Simulation summary

Nb6C5N (P-31m), neutral C vacancy (site 1 of 3), 36-atom cell by PBEsol -> DOS near EF (about ±0.4 eV) 0.433 states/eV per atom
Ce₃CoAlS₇ (P6₃, hexagonal) by optB88-vdW+SOC -> DOS near EF (about ±0.4 eV) 1.629 states/eV per atom, maximum local spin moment 1.392 μB, maximum absolute site-resolved orbital moment m_orb 0.765 μB